First-principles data

Calculations on one F atom replacing one O atom in a-InGaZnO4 (oxygen position formerly bound to one zinc atom at 2.16 Å and three indium atoms at 2.06, 2.21 and 2.24 Å) with r2SCAN meta-GGA (remark: a learned potential made the glass; not checked against measurements; one site in one model) yield a Fermi level, counted upwards from the conduction band minimum, at which the ion takes two electrons and parts into a neutral O vacancy and a distant ion (charge +1) of 0.56 eV.